Task: estimate the r2SCAN+rVV10 result for MgMnTe2 in R3m.
Answer: density of states effective mass for electrons 4.6 m0, effective density of states in the conduction band at 300 K 2.4e+20 cm⁻³, energy offset of the next same-spin conduction band 0.10 eV, effective mass (holes) 0.93 m0, density-of-states mass m<sub>d</sub>* for holes 4.1 m0 and valence-band effective DOS at 300 K 2.1e+20 cm⁻³

Task: estimate the r2SCAN result for Na3NpF7 in Cm.
Answer: density of states effective mass for electrons 42 m0, effective density of states in the conduction band at 300 K 6.8e+21 cm⁻³, energy offset of the next same-spin conduction band 0.00 eV, opposite-spin CB edge relative to the overall CB minimum 0.54 eV, density-of-states mass m<sub>d</sub>* for holes 26 m0 and valence-band effective DOS at 300 K 3.3e+21 cm⁻³

Q: What does r2SCAN+rVV10 give for triclinic UPCl<sub>10</sub> in P-1?
A: The density of states effective mass for electrons is 5.0 m0, the effective density of states in the conduction band at 300 K is 2.8e+20 cm⁻³, the energy offset of the next same-spin conduction band is 0.00 eV, the opposite-spin CB edge relative to the overall CB minimum is 0.29 eV, the density-of-states mass m<sub>d</sub>* for holes is 16 m0 and the valence-band effective DOS at 300 K is 1.7e+21 cm⁻³.

Task: estimate the r2SCAN+rVV10 result for C14H14O3 in P21.
Answer: density of states effective mass for electrons 6.5 m0, effective density of states in the conduction band at 300 K 4.1e+20 cm⁻³, energy separation to the next conduction band 0.15 eV, effective mass (holes) 14 m0, density-of-states mass m<sub>d</sub>* for holes 11 m0 and valence-band effective DOS at 300 K 9.7e+20 cm⁻³

Q: What does r2SCAN+rVV10 give for rhombohedral Ba<sub>2</sub>AuP in R3m?
A: The density of states effective mass for electrons is 0.94 m0, the effective density of states in the conduction band at 300 K is 2.3e+19 cm⁻³, the energy separation to the next conduction band is 1.13 eV, the effective mass (holes) is 5.5 m0, the density-of-states mass m<sub>d</sub>* for holes is 19 m0 and the valence-band effective DOS at 300 K is 2e+21 cm⁻³.

Q: What does r2SCAN+rVV10 give for tetragonal RbHoSe<sub>4</sub> in P4/nbm?
A: The density of states effective mass for electrons is 2.1 m0, the effective density of states in the conduction band at 300 K is 7.6e+19 cm⁻³, the energy separation to the next conduction band is 0.31 eV, the effective mass (holes) is 0.45 m0, the density-of-states mass m<sub>d</sub>* for holes is 1.1 m0 and the valence-band effective DOS at 300 K is 2.8e+19 cm⁻³.

Q: What does r2SCAN+U give for triclinic LiMn<sub>2</sub>GeO<sub>6</sub> in P1?
A: The density of states effective mass for electrons is 2.7 m0, the effective density of states in the conduction band at 300 K is 1.1e+20 cm⁻³, the energy offset of the next same-spin conduction band is 1.31 eV, the effective mass (holes) is 2.6 m0, the density-of-states mass m<sub>d</sub>* for holes is 2.5 m0 and the valence-band effective DOS at 300 K is 1e+20 cm⁻³.

Q: What does r2SCAN+rVV10 give for monoclinic C<sub>14</sub>H<sub>15</sub>NO<sub>4</sub> in C2/c?
A: The density of states effective mass for electrons is 3.5 m0, the effective density of states in the conduction band at 300 K is 1.7e+20 cm⁻³, the energy separation to the next conduction band is 0.04 eV, the effective mass (holes) is 2.7 m0, the density-of-states mass m<sub>d</sub>* for holes is 5.1 m0 and the valence-band effective DOS at 300 K is 2.9e+20 cm⁻³.